{"formula": "(100) surface of β-ZrF₄ with one ZrF₄ unit added", "case": "reaction ZrI2* + F* + HI(g) → ZrI3* + HF(g) at the added Zr atom (originally bonded to 6 F), 1.54 nm² cell", "xc": "rev-vdW-DF2//r²SCAN+rVV10", "remark": "not checked against measurements", "reaction energy of the ligand's uptake [eV]": 0.42}